gas-phase IrO₂Cl fragmenting into IrOCl and atomic oxygen was studied in ωB97M-V//ωB97X-D3(BJ) (remark: not checked against measurements), where its energy required to break the bond at T = 0 K equals 4.56 eV.
Within r²SCAN-D4//ωB97X-D3(BJ), the gas-phase dissociation InMeCl → InCl + CH3 (remark: not checked against measurements) is found to have an energy required to break the bond at T = 0 K of 0.57 eV.
Within B2GP-PLYP-D3(BJ)//ωB97X-D3(BJ), vapor-phase Mo(CO)₄(PH₃) splitting into neutral Mo(CO)₄ and PH₃ fragments (remark: not checked against measurements) is found to have an energy required to break the bond at T = 0 K of 1.52 eV.
Within CCSD(T)//ωB97X-D3(BJ), gas-phase PtBr₂(CO) fragmenting into PtBr(CO) and atomic bromine (remark: not checked against measurements; includes a large, rough spin-orbit shift) is found to have an energy required to break the bond at T = 0 K of 2.19 eV.
the gas-phase dissociation GeHMe2 → GeHMe + CH3 was studied in PBE0-D3(BJ)//ωB97X-D3(BJ) (remark: not checked against measurements), where its energy required to break the bond at T = 0 K equals 2.19 eV.
gas-phase InFBr fragmenting into InBr and atomic fluorine was studied in r²SCAN-D4//ωB97X-D3(BJ) (remark: not checked against measurements), where its energy required to break the bond at T = 0 K equals 2.95 eV.
gas-phase AuF₂ fragmenting into AuF and atomic fluorine was studied in ωB97M-V//ωB97X-D3(BJ) (remark: not checked against measurements; includes a large, rough spin-orbit shift), where its energy required to break the bond at T = 0 K equals 2.98 eV.
Within ωB97M-V//ωB97X-D3(BJ), the gas-phase dissociation Fe(chd)(CO)2 → Fe(CO)2 + chd (chd: 1,3-cyclohexadiene) (remark: not checked against measurements; a ground state's spin is unsure) is found to have an energy required to break the bond at T = 0 K of 1.74 eV.
Within r²SCAN-D4//ωB97X-D3(BJ), gas-phase IrCl₃Br fragmenting into IrCl₃ and atomic bromine (remark: not checked against measurements; a ground state's spin is unsure) is found to have an energy required to break the bond at T = 0 K of 2.15 eV.
Within ωB97M-V//ωB97X-D3(BJ), gas-phase YOBr fragmenting into YBr and atomic oxygen (remark: not checked against measurements) is found to have an energy required to break the bond at T = 0 K of 6.59 eV.
the gas-phase dissociation phenol → OPh + H was studied in PBE0-D3(BJ)//ωB97X-D3(BJ) (remark: not checked against measurements), where its energy required to break the bond at T = 0 K equals 3.55 eV.
the reaction Al(OAc)(g) → Al(g) + OAc(g) was studied in PBE0-D3(BJ)//ωB97X-D3(BJ) (remark: not checked against measurements), where its energy required to break the bond at T = 0 K equals 5.12 eV.